DFT results

* surface step BH3* + Cl* → BH2* + HCl* on an Mo(110) slab carrying 5.3 preadsorbed Cl atoms per nm², surface cell area 1.12 nm²: RPBE//rev-vdW-DF2 (remark: the layer rearranges into a higher form than its reference, and a lower one may exist; an adsorbed state may be short-lived) activation energy of the reverse reaction from the separately adsorbed products 0.47 eV